Calculated properties

| crystal | case | measured | functional | low-frequency dielectric constant |
|---|---|---|---|---|
| α-Ge3N4 | +0.5% biaxial strain in the (0001) plane | Ge3N4 (phase not stated): static permittivity = 6.5 (film) | DFT (LDA) | 9.6 |